Calculated properties

formula; space group; theory; density [g/cm^3]
rhombohedral SrFeF6; R-3m; r2SCAN+U; 4.26